Simulation summary

Q: What does PET-MAD-S 1.6 (machine-learned potential) give for Hg2 S1 Se1 (P3m1, No. 156)?
A: The polycrystalline shear modulus in the Voigt-Reuss-Hill approximation is 14.20 GPa, the Hill-averaged Young's modulus is 38.91 GPa, the elastic modulus C11 is 68.67 GPa, the elastic modulus C12 is 42.44 GPa, the elastic modulus C13 is 35.99 GPa and the elastic modulus C33 is 82.88 GPa.

Task: estimate the PET-OMat-S (machine-learned potential) result for Co5 Hf1 (Cmmm, No. 65).
Answer: polycrystalline shear modulus in the Voigt-Reuss-Hill approximation 76.59 GPa, Hill-averaged Young's modulus 199.4 GPa, Poisson's ratio (Voigt–Reuss–Hill average) 0.302, speed of sound (longitudinal, polycrystalline) 5.021 km/s, shear sound speed (polycrystalline) 2.675 km/s and θD from the mean sound velocity 386.1 K

Task: estimate the PBEsol result for Au1 Rh2 Y3 (P4/mmm, No. 123).
Answer: polycrystalline shear modulus in the Voigt-Reuss-Hill approximation 27.82 GPa, Hill-averaged Young's modulus 77.01 GPa, elastic modulus C11 134.9 GPa, elastic modulus C12 111.3 GPa, elastic modulus C13 87.83 GPa and elastic modulus C33 151.4 GPa

Q: What does SevenNet-l3i5 (machine-learned potential) give for O6 Sr2 U1 Zn1 (Fm-3m, No. 225)?
A: The polycrystalline shear modulus in the Voigt-Reuss-Hill approximation is 42.35 GPa, the Hill-averaged Young's modulus is 113.0 GPa, the elastic modulus C11 is 172.8 GPa, the elastic modulus C12 is 83.49 GPa, the elastic modulus C44 is 40.89 GPa and the Poisson's ratio (Voigt–Reuss–Hill average) is 0.334.

Task: estimate the SevenNet-l3i5 (machine-learned potential) result for VCrIr6 (P4/mmm).
Answer: polycrystalline shear modulus in the Voigt-Reuss-Hill approximation 168.7 GPa, Hill-averaged Young's modulus 431.6 GPa, elastic modulus C11 585.7 GPa, elastic modulus C12 141.8 GPa, elastic modulus C13 250.0 GPa and elastic modulus C33 481.8 GPa

Task: estimate the SevenNet-0 (machine-learned potential) result for Co7 Pd2 Y3 (R-3m, No. 166).
Answer: polycrystalline shear modulus in the Voigt-Reuss-Hill approximation 37.79 GPa, Hill-averaged Young's modulus 102.3 GPa, elastic modulus C11 175.0 GPa, elastic modulus C12 99.19 GPa, elastic modulus C13 80.43 GPa and elastic modulus C33 182.7 GPa

Task: estimate the PET-OMat-S (machine-learned potential) result for As1 Cd1 K4 P1 (R3m, No. 160).
Answer: polycrystalline shear modulus in the Voigt-Reuss-Hill approximation 7.26 GPa, Hill-averaged Young's modulus 18.81 GPa, elastic modulus C11 26.84 GPa, elastic modulus C12 8.75 GPa, elastic modulus C13 8.10 GPa and elastic modulus C33 35.12 GPa

Q: What does PET-MAD-S 1.6 (machine-learned potential) give for Al7 Bi3 P2 Sb2 (Cm, No. 8)?
A: The polycrystalline shear modulus in the Voigt-Reuss-Hill approximation is 31.12 GPa, the Hill-averaged Young's modulus is 78.27 GPa, the Poisson's ratio (Voigt–Reuss–Hill average) is 0.257, the speed of sound (longitudinal, polycrystalline) is 4.451 km/s, the shear sound speed (polycrystalline) is 2.544 km/s and the θD from the mean sound velocity is 278.3 K.

Task: estimate the EAM (force field) result for Al5 Co2 Ta1 (I4/mmm, No. 139) (remark: doubtful: it relaxed to a cell whose proportions differ from the given one's by over 8%).
Answer: polycrystalline shear modulus in the Voigt-Reuss-Hill approximation 29.60 GPa, Hill-averaged Young's modulus 82.16 GPa, elastic modulus C11 150.7 GPa, elastic modulus C12 129.0 GPa, elastic modulus C13 115.9 GPa and elastic modulus C33 118.2 GPa

Task: estimate the MACE-MPA-0 (machine-learned potential) result for Hf7 Rh6 (R-3m, No. 166).
Answer: polycrystalline shear modulus in the Voigt-Reuss-Hill approximation 54.20 GPa, Hill-averaged Young's modulus 145.6 GPa, elastic modulus C11 243.1 GPa, elastic modulus C12 87.40 GPa, elastic modulus C13 112.5 GPa and elastic modulus C33 286.7 GPa

Q: What does PET-OMat-S (machine-learned potential) give for Co3 Ge4 La2 Ru1 (P-4m2, No. 115)?
A: The polycrystalline shear modulus in the Voigt-Reuss-Hill approximation is 49.98 GPa, the Hill-averaged Young's modulus is 129.6 GPa, the elastic modulus C11 is 171.9 GPa, the elastic modulus C12 is 62.17 GPa, the elastic modulus C13 is 88.94 GPa and the elastic modulus C33 is 130.0 GPa.

Q: What does SevenNet-l3i5 (machine-learned potential) give for Gd1 Nb1 S4 (C2/c, No. 15)?
A: The polycrystalline shear modulus in the Voigt-Reuss-Hill approximation is 25.61 GPa, the Hill-averaged Young's modulus is 68.08 GPa, the Poisson's ratio (Voigt–Reuss–Hill average) is 0.329, the speed of sound (longitudinal, polycrystalline) is 4.636 km/s, the shear sound speed (polycrystalline) is 2.341 km/s and the θD from the mean sound velocity is 277.2 K.

Task: estimate the PET-MAD-S 1.6 (machine-learned potential) result for Ag2 Cu2 In1 Mg1 Sc2 (P-4m2, No. 115).
Answer: polycrystalline shear modulus in the Voigt-Reuss-Hill approximation 30.32 GPa, Hill-averaged Young's modulus 81.26 GPa, elastic modulus C11 140.4 GPa, elastic modulus C12 38.59 GPa, elastic modulus C13 75.24 GPa and elastic modulus C33 103.0 GPa

Task: estimate the PBEsol result for Hg1 S1 Se2 Zn2 (Cmc2_1, No. 36).
Answer: polycrystalline shear modulus in the Voigt-Reuss-Hill approximation 23.77 GPa, Hill-averaged Young's modulus 63.39 GPa, Poisson's ratio (Voigt–Reuss–Hill average) 0.333, speed of sound (longitudinal, polycrystalline) 3.913 km/s and shear sound speed (polycrystalline) 1.958 km/s

Q: What does SevenNet-l3i5 (machine-learned potential) give for Co1 Fe1 Ti2 (P4/mmm, No. 123)?
A: The polycrystalline shear modulus in the Voigt-Reuss-Hill approximation is 43.20 GPa, the Hill-averaged Young's modulus is 120.1 GPa, the elastic modulus C11 is 260.6 GPa, the elastic modulus C12 is 141.6 GPa, the elastic modulus C13 is 144.7 GPa and the elastic modulus C33 is 261.2 GPa.

Q: What does PET-MAD-S 1.6 (machine-learned potential) give for Be1 Se1 Te2 Zn2 (Cm, No. 8)?
A: The polycrystalline shear modulus in the Voigt-Reuss-Hill approximation is 30.01 GPa, the Hill-averaged Young's modulus is 75.81 GPa, the Poisson's ratio (Voigt–Reuss–Hill average) is 0.263, the speed of sound (longitudinal, polycrystalline) is 4.186 km/s, the shear sound speed (polycrystalline) is 2.374 km/s and the θD from the mean sound velocity is 270.1 K.

Q: What does PET-OMat-S (machine-learned potential) give for Mn4 Nb5 Rh1 (P4/mmm, No. 123)?
A: The polycrystalline shear modulus in the Voigt-Reuss-Hill approximation is 65.19 GPa, the Hill-averaged Young's modulus is 176.8 GPa, the elastic modulus C11 is 334.6 GPa, the elastic modulus C12 is 122.5 GPa, the elastic modulus C13 is 159.8 GPa and the elastic modulus C33 is 292.8 GPa.

Q: What does MACE-MPA-0 (machine-learned potential) give for half-Heusler LiInSi?
A: The polycrystalline shear modulus in the Voigt-Reuss-Hill approximation is 27.15 GPa, the Hill-averaged Young's modulus is 69.33 GPa, the elastic modulus C11 is 84.27 GPa, the elastic modulus C12 is 35.44 GPa, the elastic modulus C44 is 29.15 GPa and the Poisson's ratio (Voigt–Reuss–Hill average) is 0.277.

Q: What does MACE-MPA-0 (machine-learned potential) give for Be1 Mn1 O2 (I-42d, No. 122) (same cell size and shape as BeMgO2)?
A: The polycrystalline shear modulus in the Voigt-Reuss-Hill approximation is 32.44 GPa, the Hill-averaged Young's modulus is 91.59 GPa, the elastic modulus C11 is 233.3 GPa, the elastic modulus C12 is 191.1 GPa, the elastic modulus C13 is 162.0 GPa and the elastic modulus C33 is 161.1 GPa.

Q: What does MACE-MPA-0 (machine-learned potential) give for Al3 Fe2 Hf3 Rh1 (P-62m, No. 189)?
A: The polycrystalline shear modulus in the Voigt-Reuss-Hill approximation is 54.08 GPa, the Hill-averaged Young's modulus is 142.4 GPa, the elastic modulus C11 is 197.6 GPa, the elastic modulus C12 is 86.26 GPa, the elastic modulus C13 is 114.5 GPa and the elastic modulus C33 is 146.4 GPa.

Q: What does MACE-MPA-0 (machine-learned potential) give for Pd3 Si1 (Pm-3m, No. 221)?
A: The polycrystalline shear modulus in the Voigt-Reuss-Hill approximation is 72.62 GPa, the Hill-averaged Young's modulus is 192.7 GPa, the elastic modulus C11 is 253.7 GPa, the elastic modulus C12 is 151.3 GPa, the elastic modulus C44 is 91.80 GPa and the Poisson's ratio (Voigt–Reuss–Hill average) is 0.327.

Q: What does PET-OMat-S (machine-learned potential) give for B1 Co1 Ni1 (Aem2, No. 39)?
A: The polycrystalline shear modulus in the Voigt-Reuss-Hill approximation is 106.3 GPa, the Hill-averaged Young's modulus is 280.6 GPa, the Poisson's ratio (Voigt–Reuss–Hill average) is 0.320, the speed of sound (longitudinal, polycrystalline) is 6.995 km/s, the shear sound speed (polycrystalline) is 3.602 km/s and the θD from the mean sound velocity is 584.4 K.

Task: estimate the PET-OMat-S (machine-learned potential) result for C1 Cd1 N2 (P6_3/mmc, No. 194).
Answer: polycrystalline shear modulus in the Voigt-Reuss-Hill approximation 26.48 GPa, Hill-averaged Young's modulus 72.09 GPa, elastic modulus C11 110.9 GPa, elastic modulus C12 53.39 GPa, elastic modulus C13 68.48 GPa and elastic modulus C33 225.5 GPa

Task: estimate the MACE-MPA-0 (machine-learned potential) result for Nb2 Ru1 Ta1 W4 (R-3m, No. 166).
Answer: polycrystalline shear modulus in the Voigt-Reuss-Hill approximation 97.59 GPa, Hill-averaged Young's modulus 262.4 GPa, elastic modulus C11 405.4 GPa, elastic modulus C12 211.8 GPa, elastic modulus C13 220.4 GPa and elastic modulus C33 412.1 GPa